DFT results

crystal  space group  system  lab value  method  remark  result
ordered Mo0.2W0.8  C2/m  -  -  PBE  -  mass density 17.15 g/cm³; ⟨d_NN⟩ 2.753 Å; a-axis lattice constant 13.12 Å; b lattice parameter 4.496 Å; unit-cell parameter c 2.755 Å; conventional unit cell angle β 98.02 deg
HgCl2  Cmce  -  HgCl2 (Pnma): density 5.42 g/cm³  PBEsol  -  mass density 5.163 g/cm³; ⟨d_NN⟩ 2.374 Å; a-axis lattice constant 4.424 Å; b lattice parameter 6.487 Å; unit-cell parameter c 12.17 Å; average Hg-site bond length (7 nearest neighbors) 2.943 Å
RuCu  R-3m  -  -  PBEsol  -  mass density 10.86 g/cm³; ⟨d_NN⟩ 2.611 Å; a-axis lattice constant 2.611 Å; unit-cell parameter c 12.79 Å; minimum pair distance r_min around Ru sites 2.611 Å
CoPdSi4  R-3m  -  -  PBEsol  -  mass density 5.480 g/cm³; ⟨d_NN⟩ 2.323 Å; a-axis lattice constant 3.852 Å; unit-cell parameter c 39.30 Å; average Pd-site bond length (8 nearest neighbors) 2.468 Å
TiC  P63mc  -  TiC (cubic, Fm-3m): density 4.93 g/cm³ (293 K)  PBE  -  mass density 4.446 g/cm³; ⟨d_NN⟩ 2.038 Å; a-axis lattice constant 3.158 Å; unit-cell parameter c 15.54 Å; average Ti-site bond length (4 nearest neighbors) 2.109 Å
PbZnSe2  P3m1  -  -  PBEsol  -  mass density 6.186 g/cm³; ⟨d_NN⟩ 2.557 Å; a-axis lattice constant 4.045 Å; unit-cell parameter c 8.158 Å; average Zn-site bond length (4 nearest neighbors) 2.462 Å
PtPdGe2  P21  -  -  PBEsol  -  mass density 11.81 g/cm³; ⟨d_NN⟩ 2.553 Å; a-axis lattice constant 5.044 Å; b lattice parameter 4.881 Å; unit-cell parameter c 5.153 Å; conventional unit cell angle β 97.99 deg
Ga2AlP3  P63mc  -  -  PBEsol  -  mass density 3.547 g/cm³; ⟨d_NN⟩ 2.357 Å; a-axis lattice constant 3.843 Å; unit-cell parameter c 18.99 Å; average P-site bond length (4 nearest neighbors) 2.360 Å
Lu2TiAlO6  I4/m  -  -  PBEsol  -  mass density 8.252 g/cm³; ⟨d_NN⟩ 1.966 Å; a-axis lattice constant 5.248 Å; unit-cell parameter c 7.610 Å; average Ti-site bond length (6 nearest neighbors) 1.977 Å
MgAl2ZrO6  P4/mmm  -  -  r2SCAN  -  mass density 4.647 g/cm³; ⟨d_NN⟩ 1.951 Å; a-axis lattice constant 3.601 Å; unit-cell parameter c 7.318 Å; average Mg-site bond length (12 nearest neighbors) 2.650 Å
Ga5AlP6  Cm  -  -  PBE  -  mass density 3.723 g/cm³; ⟨d_NN⟩ 2.380 Å; a-axis lattice constant 14.45 Å; b lattice parameter 3.883 Å; unit-cell parameter c 9.279 Å; conventional unit cell angle β 105.8 deg
wurtzite InSb  -  -  InSb (zincblende, F-43m): density 5780 kg/m³, or 5.78 g/cm³ (298 K)  PBEsol  doubtful  mass density 5.670 g/cm³
WPdGe  P4/nmm  -  -  r2SCAN  -  mass density 12.49 g/cm³; ⟨d_NN⟩ 2.598 Å; a-axis lattice constant 3.807 Å; unit-cell parameter c 6.654 Å; average W-site bond length (12 nearest neighbors) 2.763 Å
Zr6NiZn  Pm-3  -  -  PBEsol  -  mass density 7.222 g/cm³; ⟨d_NN⟩ 2.731 Å; a-axis lattice constant 5.364 Å; average Zr-site bond length (14 nearest neighbors) 3.117 Å
rock-salt ZrN  Fm-3m  +0.75% axial strain in the [001] direction  unstrained ZrN (B1, Fm-3m): density 7.369 g/cm³ (calculated from X-ray lattice constant)  PBEsol  -  mass density 7.361 g/cm³; ⟨d_NN⟩ 2.275 Å; minimum first-shell distance around N 2.275 Å; longest center-to-vertex distance in the N coordination polyhedron 2.294 Å; average transverse strain -0.123 %
VTiGe2  P-6m2  -  -  LDA  -  mass density 7.010 g/cm³; ⟨d_NN⟩ 2.589 Å; a-axis lattice constant 2.871 Å; unit-cell parameter c 8.098 Å; average V-site bond length (12 nearest neighbors) 2.716 Å
cubic GeS  Fm-3m  -  GeS (amorphous): density 3.31 g/cm³ (red-brown form, specific gravity)  PBEsol  -  mass density 4.576 g/cm³; ⟨d_NN⟩ 2.668 Å; a-axis lattice constant 5.336 Å; average S-site bond length (6 nearest neighbors) 2.668 Å
LiInC12  P6/mmm  -  -  PBEsol  -  mass density 2.797 g/cm³; ⟨d_NN⟩ 1.635 Å; a-axis lattice constant 4.285 Å; unit-cell parameter c 9.928 Å; average In-site bond length (12 nearest neighbors) 3.419 Å
MgCdSn2O6  R3  -  -  PBEsol  -  mass density 6.433 g/cm³; ⟨d_NN⟩ 2.072 Å; a-axis lattice constant 5.398 Å; unit-cell parameter c 14.43 Å; average Mg-site bond length (6 nearest neighbors) 2.140 Å
Mg2SnTe3  Immm  -  -  PBEsol  -  mass density 5.484 g/cm³; ⟨d_NN⟩ 2.976 Å; a-axis lattice constant 4.279 Å; b lattice parameter 6.084 Å; unit-cell parameter c 12.80 Å; average Te-site bond length (6 nearest neighbors) 3.029 Å
ordered Zr0.5Ti0.5S2  P-4m2  -  -  r2SCAN  -  mass density 3.779 g/cm³; ⟨d_NN⟩ 2.478 Å; a-axis lattice constant 4.312 Å; unit-cell parameter c 6.318 Å; average S-site bond length (2 nearest neighbors) 2.478 Å
ordered CoS0.5Se0.5  P4mm  -  -  PBE+D3(BJ)  -  mass density 5.998 g/cm³; ⟨d_NN⟩ 2.194 Å; a-axis lattice constant 3.598 Å; unit-cell parameter c 4.895 Å; average Co-site bond length (8 nearest neighbors) 2.388 Å
Rh2AgCu3  Pm  -  -  PBEsol  -  mass density 10.62 g/cm³; ⟨d_NN⟩ 2.582 Å; a-axis lattice constant 4.579 Å; b lattice parameter 2.665 Å; unit-cell parameter c 6.462 Å; conventional unit cell angle β 90.77 deg
BaCaSn2O6  P4/mmm  -  -  r2SCAN  -  mass density 6.277 g/cm³; ⟨d_NN⟩ 2.191 Å; a-axis lattice constant 4.074 Å; unit-cell parameter c 8.140 Å; average Ca-site bond length (12 nearest neighbors) 2.837 Å
MgCdZn2Se4  Amm2  -  -  PBEsol  -  mass density 4.646 g/cm³; ⟨d_NN⟩ 2.483 Å; a-axis lattice constant 4.131 Å; b lattice parameter 9.853 Å; unit-cell parameter c 10.24 Å; average Se-site bond length (4 nearest neighbors) 2.530 Å
Al2NiAg  R3m  -  -  PBEsol  -  mass density 6.311 g/cm³; ⟨d_NN⟩ 2.562 Å; a-axis lattice constant 2.813 Å; unit-cell parameter c 25.39 Å; average Al-site bond length (12 nearest neighbors) 2.760 Å
ScBN2  P3m1  -  -  PBEsol  -  mass density 3.496 g/cm³; ⟨d_NN⟩ 1.685 Å; a-axis lattice constant 3.043 Å; unit-cell parameter c 4.963 Å; average Sc-site bond length (4 nearest neighbors) 2.003 Å
zinc-blende BeSe  F-43m  +1% axial strain in the [110] direction  unstrained BeSe (sphalerite, F-43m): density 4.315 g/cm³  PBEsol  -  mass density 4.293 g/cm³; ⟨d_NN⟩ 2.224 Å; minimum first-shell distance around Be 2.224 Å; longest center-to-vertex distance in the Be coordination polyhedron 2.232 Å; average transverse strain -0.213 %
CuSn3O4  P4mm  -  -  rev-vdW-DF2  -  mass density 5.990 g/cm³; ⟨d_NN⟩ 2.136 Å; a-axis lattice constant 3.844 Å; unit-cell parameter c 9.075 Å; average Cu-site bond length (4 nearest neighbors) 1.954 Å
Pt2ZrGeN4  Cm  -  -  PBEsol  -  mass density 9.418 g/cm³; ⟨d_NN⟩ 1.918 Å; a-axis lattice constant 8.581 Å; b lattice parameter 5.954 Å; unit-cell parameter c 5.341 Å; conventional unit cell angle β 128.0 deg
GeBi4Te7  P-3m1  -  density 7.61 g/cm³ (hexagonal), a = 4.351 Å (trigonal)  rVV10  -  mass density 7.171 g/cm³; ⟨d_NN⟩ 3.122 Å; a-axis lattice constant 4.458 Å; unit-cell parameter c 24.24 Å; average Bi-site bond length (6 nearest neighbors) 3.216 Å
In2Au3Sb5  R3m  -  -  PBEsol  -  mass density 7.737 g/cm³; ⟨d_NN⟩ 2.682 Å; a-axis lattice constant 4.447 Å; unit-cell parameter c 53.74 Å; average Au-site bond length (4 nearest neighbors) 2.658 Å